Computed values

harmonic transition-state theory on optB88-vdW//rev-vdW-DF2 gives the surface reaction AlH(CH3)2Cl(ads) + NiCl(ads) → Al(CH3)2Cl(ads) + NiHCl(ads) on Al-terminated Ni2Al3(10-11) (remark: the same calculation in rev-vdW-DF2 missed its lab check on barriers; no saddle was found on the path) a common logarithm of the rate constant of the forward reaction in s⁻¹ per site, at 200 °C and unit coverages of 9.0, a common logarithm of the rate constant of the forward reaction in s⁻¹ per site, at 300 °C and unit coverages of 9.8, a common logarithm of the rate constant of the forward reaction in s⁻¹ per site, at 400 °C and unit coverages of 10.3 and a log10 of the reverse rate constant in s⁻¹ at 300 °C, per site at unit coverages of 11.3.

r2SCAN-D4/SMD//B3LYP-D4 gives the aqueous cleavage of the Si-Si bond of SiH(OSiH3)(SiH3)-SiH3 (a cluster model of silicon's native oxide) by F⁻ with NH4⁺ (explicit solvation by 3 extra waters, 1 molar etchant in preassociated form, associative channel) (remark: this method missed its lab check; no saddle was found, so a constrained structure stands in for it) a G(TS1) − G(separated reactants) for Si–F formation at 25 °C of 44.5 kJ/mol and a ΔG_TS2 (Si-Si breaking, T = 25 °C, relative to the free reactants) of 81.0 kJ/mol.

HSE06 on r2SCAN+rVV10 geometries gives 2H-MoS2 (P63/mmc) with Ru on 4.17% of the Mo sites (7.7×10²⁰ cm⁻³) (bulk layered crystal, periodic array of neutral dopants, at the undoped r2SCAN+rVV10 lattice, site symmetry mm2, no spin-orbit coupling) (remark: not checked against measurements; another form is close in energy, and other methods may prefer it; one dopant per cell can't show mixed charge states) a number of mobile carriers per dopant in the bands of the host of 0.00.

HSE06 on r2SCAN geometries predicts that an O atom (bonded to 3 In and 1 Zn; 3.51 Å from the defect) at interstitial H (charge -1; as a hydroxyl; nearest metals Ga at 2.7 Å, Zn at 2.7 Å, In at 2.8 Å, In at 3.0 Å and In at 3.2 Å) in amorphous indium gallium zinc oxide with an atomic ratio of In:Ga:Zn = 10:1:1 (remark: such values missed their lab check; a learned potential made the glass; it may ionize in a larger cell; metals trap two of the electrons, and in HSE06 such forms are almost never as stable as charge +1; includes a lasting rearrangement of the glass) has a ¹⁷O quadrupole coupling constant (C_Q) of -1.53 MHz.

DFT-r2SCAN predicts that PtAl2 (Fm-3m) (fluorite phase, relaxed tensile test along [100], constant confining pressure of 4 GPa, σ and ε referenced to the hydrostatically compressed crystal) (remark: past the first instability in r2SCAN) has an ε_trans (⊥ load, ⊥ [010]) at ε_axial = +40% of -11.4 %, an ε_trans (⊥ load, ⊥ [010]) at ε_axial = +42.5% of -11.7 %, an ε_trans (⊥ load, ⊥ [010]) at ε_axial = +45% of -12.0 %, an ε_trans (⊥ load, ⊥ [010]) at ε_axial = +47.5% of -12.4 %, an ε_trans (⊥ load, ⊥ [010]) at ε_axial = +50% of -12.7 % and an ε_trans (⊥ load, ⊥ [010]) at ε_axial = +52.5% of -13.0 %.

DFT-r2SCAN gives Al on B's site next to C on B's site in h-BN (P63/mmc) (at the measured lattice, charge +1) an avg. Bader charge (2 N sites, 2.8 Å from defect center) of -2.27 e, a Bader effective charge of an individual B atom at a distance of 2.8 Å from the defect center of 2.21 e, a Bader effective charge of an individual B atom at a distance of 3.3 Å from the defect center of 2.22 e, an avg. Bader charge (4 B sites, 3.4 Å from defect center) of 2.22 e, an avg. Bader charge (2 B sites, 3.8 Å from defect center) of 2.21 e and a Bader effective charge of an individual B atom at a distance of 3.9 Å from the defect center of 2.22 e.

RPBE ΔSCF on r2SCAN+rVV10 geometries predicts that a Cl atom (bonded to Al, and to Ti of the surface; one of 2 alike) of intact adsorbed AlMeCl2 on clean (100)-oriented TiN surface (surface coverage 0.86 nm⁻²) (remark: its lab check passed, but had no case like this) has a Cl 2p3/2 core-level binding energy (CLBE, Fermi-level reference, aligned to one measured peak) of 200.05 eV.

BEEF-vdW on rev-vdW-DF2 geometries predicts that an ordered monolayer of the phosphonic acid C6H7O3P (R-PO(OH)2 → RPO3* + H2, R = phenyl) on unmodified rhodium (111) (remark: this kind of calculation missed its lab check) has a most favourable monolayer density in terms of energy per molecule (of 3.22, 4.02 and 4.6) of 4.02 molecules/nm².

HSE06 on r2SCAN geometries gives an In atom (bonded to 5 O and 1 H; to 6 O without the defect; 2.09 Å from the defect) at an O vacancy holding two H (charge +2; as one H on metal and a hydroxyl; the missing O was bonded to 4 In; nearest metals In at 2.2 Å, In at 2.2 Å, In at 2.5 Å, Zn at 3.0 Å and In at 3.1 Å) in amorphous In-Ga-Zn oxide (In:Ga:Zn = 2:1:3) (remark: such values missed their lab check, which had only other elements; a learned potential made the glass; includes a lasting rearrangement of the glass) a ¹¹⁵In NMR quadrupolar coupling parameter C_Q of -170 MHz.

rev-vdW-DF2 gives dissociation of adsorbed Ir(hfac)(CO)2 into adsorbed Ir(CF3C(O)CC(CF3)O)(CO)2 and adsorbed H on Ir(111) carrying 4.3 preadsorbed C2H5 per nm² (1.61 nm² cell, hfac: hexafluoroacetylacetonate) (remark: this method missed its lab check on clean surfaces' barriers; the barrier may be too high, as the path starts above the reactants' lowest state) an activation energy (Ea) relative to the adsorbed reactant state of 1.55 eV and a transition-state destabilization relative to the clean surface, both energies referenced to the gas (positive = less stable) of 1.57 eV.

DFT-PBEsol predicts that Mg and Mo co-doped wurtzite GaN (12.5% and 4.17% of cation sites, respectively) (fully relaxed, one Ga40Mg6Mo2N48 SQS, uniform switching through the layered hexagonal (P6_3/mmc) structure) (remark: the same calculation in r2SCAN+rVV10 missed its lab check; real films switch at far lower fields) has a homogeneous-switching coercive field from the path's steepest slope, forward of 28.6 MV/cm and an intrinsic Ec from the steepest slope of the path (backward) of 29.1 MV/cm.

CCSD(T)//ωB97X-D3(BJ) gives the gas-phase proton-transfer reaction Si(CH3)4 + CH3CH2OH → Si(CH3)3(OCH2CH3) + CH4 (remark: the same calculation in ωB97M-V missed its lab check on activation energies) an enthalpic barrier at 298 K from infinitely separated reactants along the singlet reaction path of 188.5 kJ/mol.

r2SCAN with HSE06 band edges + a polaron self-interaction correction predicts that the point defect Ba_Zn in ZnSe (under the most favourable growth conditions for the dopant, Δμ_Ba = -3.07 eV and Δμ_Zn = 0 eV relative to the elemental phases) (remark: not converged with the cell's size; not checked against measurements) has a formation energy at the VBM for charge state +1 of 2.02 eV.

rev-vdW-DF2 predicts that the band of the O-H stretch of hydrogen-bonded OH bonded to two Al (the 3rd highest in wavenumber of 4 such; one mode per cell) at the reacting site after the step O-H* + (O)2HfCl2* → (O)3HfCl* + HCl (earlier: HfCl4 binds at O-H and loses Cl as HCl, then the grafted group loses Cl as HCl to another O-H) on (0001)-oriented α-Al2O3 with a hydroxylated surface (15.3 bridging OH sites/nm²) (in-plane cell area of 1.4 nm²) (remark: not checked against measurements; the product may have lower forms) has an infrared intensity I⊥ (per cell, field perpendicular to the surface plane) of 0.7 km/mol.

r2SCAN ΔSCF gives a metal with a share of the trapped electrons at interstitial H (charge -1; with two electrons trapped on metals) in amorphous indium gallium zinc oxide with an atomic ratio of In:Ga:Zn = 1:2:1 (remark: not checked against measurements; a learned potential made the glass; without the cell's charged background, about 0.2 eV higher per unit of positive charge; some sites may ionize in a larger cell; some sites include a lasting rearrangement of the glass; most sites are probably less stable than at charge +1) a ΔEB(Zn 2p) relative to the Zn average in the defect-free film (mean of 10 sites where the atom is Zn) of -0.22 eV, a Zn 2p binding energy minus its mean value in the defect-free film (minimum over 10 Zn sites) of -0.60 eV and a highest Zn 2p core-level shift among 10 Zn sites, relative to the mean Zn 2p binding energy of the defect-free film of 0.19 eV.

DFT-r2SCAN predicts that Ta diffusion along the coincidence interface of Mo(001) with TiN(001) (coincidence-site match of 8:9 surface cells, θ = 45°, TiN strain -0.7%, -0.7%) (remark: this method missed its lab check; an idealized interface) has an energy penalty for substitutional occupancy by Ta relative to its most stable state there of 0.00 eV, an E(Ta_Mo + V_Mo pair) − E(most stable Ta state there) of 0.81 eV and an energy of the Ta interstitial/interstitialcy relative to the lowest-energy Ta configuration there of 2.15 eV.

DFT-PBEsol gives Hf0.5Zr0.5O2 in the polar orthorhombic Pca2_1 structure with Sr replacing 3.12% of the cations and O vacancies on 1.56% (compensating) and 3.12% (uncompensated) of the O sites (stress-free, Zr16Hf15SrO61 SQS supercell, one configuration) (remark: not checked against measurements) a BH of 200 GPa and an isotropic aggregate shear modulus, (GV + GR)/2 of 97 GPa.

DFT-PBEsol predicts that polar o-ZrO2 with 6.25% of the cations replaced by Lu and 1.56% of the O sites left vacant as compensation (-2% biaxially strained (111) film, disorder represented by a single Zr30Lu2O63 SQS, concerted polarization flip via Pbcm as the oxygens pass between cations from one side of their plane to the other) (remark: not checked against measurements) has a polarization switching barrier of 127.4 meV per formula unit, a reaction energy of polarization switching, E_final − E_initial, without dopant rearrangement of 7.0 meV per formula unit and a spontaneous polarization Ps (half the switched charge along c) of 65.8 μC/cm2.

rev-vdW-DF2 gives the band of the O-H stretch of OH bonded to Si (one mode per cell) at the reacting site before the step O-SiMe3* + HfCl4 → O-HfCl3* + SiMe3Cl (earlier: SiMe3(NMe2) binds at O-H and loses NMe2 as HNMe2) on Q³ α-cristobalite SiO2(101) surface (4.9 SiOH nm⁻²) (in-plane cell area of 1.6 nm²) (remark: not checked against measurements) an infrared intensity I⊥ (per cell, field perpendicular to the surface plane) of 30 km/mol.

ωB97M-V/SMD//B3LYP-D4 gives the aqueous cleavage of the Ge-O bond of Ge(OH)3-OGe(OH)3 (a cluster model of GeO2) by HF2⁻ (1 further explicit water, etchant at 1 mol/L, associative path) (remark: this method missed its lab check; with so few waters the separated reactants lie too high, so the etchant seems too reactive) a Gibbs free energy of association of the separated reactants into the reactant complex at 25 °C of -3.8 kJ/mol, a G(TS1) − G(separated reactants) for Ge–F formation at 25 °C of 11.3 kJ/mol, a Gibbs energy change from the separated reactants to the first intermediate (adduct) at 25 °C of 0.9 kJ/mol, a ΔG(separated reactants → adduct Int2) at 25 °C of 8.2 kJ/mol, a Gibbs free energy of TS3 (Ge-O bond cleavage) relative to the separated reactants at 25 °C of 18.0 kJ/mol and a ΔGPC relative to isolated reactants (T = 25 °C) of -27.1 kJ/mol.

r2SCAN on r2SCAN+rVV10 geometries predicts that the reaction Ge-Se + NH3 → Ge-NH2 + H-Se of one molecule with one Ge-Se bond in amorphous GeSe (at one 2.4 Å bond picked as typical, with the attacked Ge bonded to 2 Se and 2 Ge, and the leaving Se to 2 Ge at an angle of 96° to the bond) (remark: barely checked against measurements; a learned potential made the glass; other bonds change too; probably about 0.2 eV too low, to judge by coupled cluster on molecules; the highest of 2 saddles; includes the molecule's move from another atom, where it may react more easily; the attacked bond doesn't fully break) has an activation energy Ea from the lowest-energy pre-reaction state at the bond of 1.86 eV.

a mean-field microkinetic model on optB88-vdW//rev-vdW-DF2 (worse than guessing on published processes) predicts that thermal ALD of CuAl on Al/Cu-terminated η2-CuAl(001) (axes b < c < a) from Cu(hfac)(vtms), then Al(CH3CH(CH2)CH3)3 (doses: 10 Pa for 2 s then 100 Pa for 10 s, with 5 s purges, hfac: hexafluoroacetylacetonate, vtms: vinyltrimethylsilane, SiC5H12) (remark: this model missed its lab check; the precursor already loosens a ligand as it lands; the model has no sink for the precursor's carbon, so any that stays limits growth; saturation is unsure, as dense layers rebuild the surface; no growth of CuAl, with solid Al2O3 favoured; that may be false, as this functional puts deposition too far uphill; the co-reactant alone keeps depositing its own metal) has a net growth per cycle (GPC) of Al at 100 °C of 0.00 atoms/nm², a net growth per cycle (GPC) of Cu at 100 °C of 0.00 atoms/nm², a net growth per cycle (GPC) of Al at 200 °C of 0.00 atoms/nm², a net growth per cycle (GPC) of Cu at 200 °C of 0.00 atoms/nm², a net growth per cycle (GPC) of Al at 300 °C of 0.74 atoms/nm² and a net growth per cycle (GPC) of Cu at 300 °C of 0.00 atoms/nm².

r2SCAN+rVV10 on rescaled rev-vdW-DF2 geometries predicts that Pd substituting for one Mo atom at a depth of 4.1 Å in Si-terminated Mo3Si(110) (remark: the same calculation in rev-vdW-DF2 missed its lab check on pure metals) has an energy to replace one molybdenum atom with palladium using the elemental solids as reservoirs of 1.40 eV.

HSE06-D3//r2SCAN+rVV10 gives InMe3 adsorbed on AlN(0001), with three F for every four top Al atoms (molecularly adsorbed at 1.00 per nm²) (remark: not checked against measurements; partly dissociated, with a bond stretched by over 18%; the slab has an unscreened polarization field; at best metastable, as a reacted form is lower in r2SCAN+rVV10; a bond of the surface opens) an adsorption energy (negative if bound) of -2.71 eV.

transition-state theory on RPBE//r2SCAN+rVV10 predicts that the etch step (*N)2(*NH)Si(NH2) + HF(g) + NH3(g) → (*N)2SiF(NH2)···*NH2 + NH3(g) (HF adding across the Si-N back bond (to *NH), with NH3 as the proton's relay) on amorphous Si3N4 functionalized with NH2 (4.3/nm²) and NH (4.3/nm²) (at the Si (initially N 1.71/1.71/1.81/1.85 Å), 1.16 nm² cell area) (remark: r2SCAN+rVV10 missed its lab check on barriers; a higher saddle may lie on the way; a lower path may exist; its edge-sharing tetrahedra may be unusually reactive; one patch of a glass that a learned potential made; one site of one small amorphous model; other bonds change too; the saddle covers only a later part of the step; the surface is metastable, as it has a lower form) has a base-10 logarithm of the first-order rate constant in s⁻¹ for reaction of the adsorbed reactant at 25 °C of -5.6, a base-10 logarithm of the first-order rate constant in s⁻¹ for reaction of the adsorbed reactant at 250 °C of 2.1 and a base-10 logarithm of the first-order rate constant in s⁻¹ for reaction of the adsorbed reactant at 600 °C of 6.2.

PBEsol ΔSCF on HSE06 geometries predicts that an O atom (bonded to 2 Al at 1.74 Å and 1 In at 2.17 Å; 3.9 Å from the defect's centre; 1.3 Å into the amorphous Al2O3 from the interface) at a Ga dangling bond (backed by two As and one O) with added Cl (charge 0; 0.1 Å into the In0.5Ga0.5As from the interface) in a stack of Al2O3 on cation-terminated In0.5Ga0.5As(001) (remark: atoms' shifts narrowly missed their lab check; one small model of the interface; the alloy is an ordered stand-in) has an O 1s CLS vs. the same atom with the defect absent of -0.15 eV, an O 1s initial-state shift referenced to the same atom without the defect of -0.19 eV and a final-state contribution to the O 1s core-level shift relative to the same atom without the defect of 0.04 eV.

LAK on r2SCAN geometries predicts that a Zn atom (bonded to 4 O at 1.89 to 2.11 Å) in gallium zinc oxide (amorphous, 1 Ga per 2 Zn) (pristine, quenched model 5) (remark: such values missed their lab check; a learned potential made the glass) has a C_Q(⁶⁷Zn) of -24.3 MHz.

r2SCAN molecular dynamics predicts that the recoil ejection of Cl from the surface of hydroxylated monoclinic HfO2(001), with 7.6 bridging OH per nm², then modified (added HCl: 0.9 per nm²) (kick along the outward normal to the Cl atom, which has 1 Cl-Hf bond to the surface and is outermost, 1.06 nm² cell at 0 K, one trajectory after a recoil of 6.365 eV) has an outward normal displacement of Cl at t = 8.8 fs of 0.51 angstrom, an outward normal displacement of Cl at t = 17.8 fs of 1.00 angstrom, an outward normal displacement of Cl at t = 28.3 fs of 1.54 angstrom, an outward normal displacement of Cl at t = 38.8 fs of 2.03 angstrom and an outward normal displacement of Cl at t = 50.8 fs of 2.56 angstrom.

HSE06 on r2SCAN+rVV10 geometries gives monoclinic (P21/c) HfO2 with Al on 12.5% of the cation sites and compensating vacancies on 3.12% of the O sites (clamped to the polar phase's (111) plane at -2% biaxial strain, in its own lowest orientation, one quasi-random Hf28Al4O62 cell) (remark: not checked against measurements; a more distorted form of the stress-free polar phase is lower) an energy difference from the polar Pca2_1 film, E − E_film(Pca2_1) of -85.1 meV per formula unit.

PBEsol on r2SCAN+rVV10 geometries gives an unsupported (110) slab of rutile GeO2 (space group P42/mnm) containing 6 cation layers (2×1 cell, bare, 1 Si_Ge per 36 Å² cell, dopants in the middle layers) (remark: not checked against measurements) a solution energy (taking up α-cristobalite and giving off rutile GeO2) of 0.392 eV per Si and an absolute difference in vacuum-level step between the doped and undoped films of 0.05 eV.

DFT (LDA) predicts that Mg and Sn co-doped wurtzite GaN (12.5% and 12.5% of cation sites, respectively) (stress-free, Ga36Mg6Sn6N48 SQS supercell, one configuration) (remark: not checked against measurements) has a low-frequency dielectric constant for E ⊥ c, clamped cell of 10.40 and a static k value along c at fixed strain of 11.74.

DFT-HSE06 predicts that a Ga dangling bond (backed by three N) with Mg in place of the Ga near the interface of Al2O3 on Al0.25Ga0.75N(0001) (d = 0.8 Å into Al0.25Ga0.75N, interface 1: Ga-polar Al0.25Ga0.75N(0001)/Al2O3) (remark: one site in one model; a hybrid's energy for a metal is a doubtful reference; not checked against measurements) has a passivation reaction energy (negative if exothermic) exchanging atoms with hcp Mg and α-Ga (Fermi level at mid-gap of Al0.25Ga0.75N) of -0.77 eV.